Crystal, Space group, Case, Theory, Remark, Anisotropic component (A∥ − A_iso)/2 of the ⁹¹Zr hyperfine tensor [MHz]
monoclinic ZrO2, P2_1/c, "Hf_{Zr}-La_{Zr} complex, charge 0, spin 1/2, about C1 symmetry, nucleus: Zr with 7 O at 2.01 to 2.35 Å, 2.12 Å from the atom with the most spin", DD-PBE0 on HSE06 geometries, "a lower, rearranged state exists; the isotropic part lacks core polarization", -0.98